r2SCAN+rVV10 gives the Ta₃SBr₇ homobilayer a W_sep of 0.257 J/m2, a shear stiffness Ks of 13.0 GPa/nm and a van der Waals gap (nucleus to nucleus) of 2.914 angstrom.
r2SCAN+rVV10 predicts that the ThTe₃ homobilayer (remark: this method failed a lab check: work of separation) has a W_sep of 0.29 J/m2.
r2SCAN predicts that Cl interstitial at the Ti(0001)/4H-SiC(0001) interface (0.76×10¹⁴ per cm²) (remark: the contact is strongly strained; an idealized interface; this method failed its lab check on Si and Ge) has a dopant segregation energy, 4H-SiC bulk to interface of -10.80 eV and a dopant segregation energy (interface minus Ti bulk) of -0.21 eV.
r2SCAN+rVV10 predicts that Pt(100) deposited on TiC(100) has an ideal work of separation of 3.61 J/m2, a shortest nearest-neighbour distance across the interface of 2.11 angstrom and a Φ(Pt) − Φ(TiC) of 1.23 eV.